DFT results

Task: estimate the PET-OMat-S (machine-learned potential) result for TiMo(010) [#65] (6.9 Å film).
Answer: surface energy 1.99 J/m²

Q: What does DFT (r2SCAN) give for B3 zinc monoxide(110) (8.1 Å film)?
A: The surface energy is 1.16 J/m².

Task: estimate the DFT-PBEsol result for Cs2Se3(100) [#36] (8.1 Å film) (remark: doubtful: it includes the strain energy of another functional's geometry).
Answer: surface energy 0.17 J/m²

Task: estimate the DFT-PBE result for monoclinic gallium sesquioxide(100) (6.1 Å film).
Answer: surface energy 0.43 J/m²

Task: estimate the PET-OMat-S (machine-learned potential) result for ordered Ta0.25Nb0.75C(11-20) [#166] (4.7 Å film).
Answer: surface energy 2.94 J/m²

Q: What does DFT-PBE give for alpha-gallium mononitride(10-10) (8.3 Å film) (remark: doubtful: it includes the strain energy of another functional's geometry)?
A: The surface energy is 1.61 J/m².

Task: estimate the MACE-MPA-0 (machine-learned potential) result for the (110) surface of Fe2CoNi2 [I4/mmm] (5.2 Å film).
Answer: surface energy 2.37 J/m²

Q: What does DFT-PBE give for ordered InP0.5As0.5(11-20) [#156] (10.7 Å film)?
A: The surface energy is 0.44 J/m².

Q: What does PET-MAD-S 1.6 (machine-learned potential) give for cubic vanadium(IV) carbide(001) (6.3 Å film)?
A: The surface energy is 1.27 J/m².
When VC (Fm-3m) is measured, the mean surface energy is 1.35 J/m².

Q: What does DFT (r2SCAN) give for the (010) surface of ZnSiPAs [Cc] (3.9 Å film)?
A: The surface energy is 0.69 J/m².

Task: estimate the DFT-PBEsol result for ZrNb(001) [#11] (22.6 Å film).
Answer: surface energy 1.81 J/m²

Q: What does revPBE give for face-centered cubic gold(001) (4.1 Å film) (remark: doubtful: it includes the strain energy of another functional's geometry)?
A: The surface energy is 0.64 J/m².
In experiments on Au (fcc, Fm-3m), the mean surface energy is 1.4 J/m².

Task: estimate the PET-OMat-S (machine-learned potential) result for rutile vanadium(IV) oxide(001) [#136] (5.6 Å film).
Answer: surface energy 1.23 J/m²

Task: estimate the PET-OMat-S (machine-learned potential) result for alpha-CeIr2Si2(100) (8.1 Å film).
Answer: surface energy 1.74 J/m²

Task: estimate the DFT-PBEsol result for ordered LiGa0.5Al0.5O2(010) [#12] (7.1 Å film).
Answer: surface energy 1.92 J/m²

Task: estimate the vdW-DF result for the (11-20) surface of NaYF4 [R-3m] (3.8 Å film).
Answer: surface energy 0.48 J/m²

Q: What does PET-MAD-S 1.6+D3(BJ) (machine-learned potential) give for ordered CdS0.75Se0.25(010) [#8] (6.4 Å film)?
A: The surface energy is 0.54 J/m².

Task: estimate the DFT (r2SCAN) result for MoRu3(0001) [#194] (12.9 Å film).
Answer: surface energy 2.54 J/m²

Q: What does DFT-PBE give for Lu2Pt2BiSb(11-20) [#160] (4.6 Å film) (remark: doubtful: it includes the strain energy of another functional's geometry)?
A: The surface energy is 1.10 J/m².

Task: estimate the PET-OMAD-S (machine-learned potential) result for NaSbTe2(11-20) [#156] (15.6 Å film) (remark: doubtful: the cells may differ in a second way, such as a distortion that only some of them made, so their differences needn't come from the stated change).
Answer: surface energy 0.05 J/m²

Task: estimate the DFT-PBE result for MnCoCuAl(110) [#99] (4.2 Å film) (remark: not the ground state).
Answer: surface energy 1.61 J/m²

Q: What does DFT-PBEsol give for the (010) surface of Cu2CdSnO4 [C2/m] (6.5 Å film)?
A: The surface energy is 0.83 J/m².

Q: What does PET-MAD-S 1.6 (machine-learned potential) give for AlBN2(010) [#8] (4.0 Å film)?
A: The surface energy is 2.78 J/m².

Task: estimate the PET-OMAD-S (machine-learned potential) result for TiNbGe4(110) [#22] (4.3 Å film).
Answer: surface energy 1.55 J/m²

Q: What does DFT-PBEsol give for FeCo3(001) [#15] (6.1 Å film)?
A: The surface energy is 2.51 J/m².

Task: estimate the DFT-PBE result for Pb3STe2(10-10) [#164] (15.6 Å film).
Answer: surface energy 0.31 J/m²

Q: What does DFT (r2SCAN) give for rock salt strontium monosulfide(001) (17.9 Å film) (remark: doubtful: it includes the strain energy of another functional's geometry)?
A: The surface energy is 0.45 J/m².

Q: What does PET-OMat-S (machine-learned potential) give for WC-type niobium(III) nitride(11-20) (8.8 Å film)?
A: The surface energy is 2.73 J/m².

Q: What does DFT-PBEsol give for the (110) surface of L10 PtNi [P4/mmm] (9.5 Å film)?
A: The surface energy is 2.47 J/m².

Task: estimate the DFT-PBE result for molybdenum diphosphide(010) [#36] (16.7 Å film) (remark: doubtful: it includes the strain energy of another functional's geometry).
Answer: surface energy 1.28 J/m²

Q: What does DFT-PBEsol give for IrCoGeSi(001) [#4] (14.1 Å film)?
A: The surface energy is 2.25 J/m².

Q: What does PET-OMat-S (machine-learned potential) give for zirconium diarsenide(001) [#62] (9.0 Å film)?
A: The surface energy is 1.14 J/m².